First-principles data

Formula  Symmetry  Method  Electron density of states mass [m_e]  Effective density of conduction states at 300 K [per cm³]  Distance to the next conduction band [eV]  Hole mass [m_e]  Hole density of states mass [m_e]  Effective density of valence states at 300 K [per cm³]
C₁₁H₁₁N₃O  P2₁, No. 4  r²SCAN+rVV10  9.7  7.6e+20  0.00  21  13  1.2e+21
C₁₂H₈N₆O₂S₂  P1̄, No. 2  r²SCAN+rVV10  8.6  6.3e+20  0.13  20  13  1.1e+21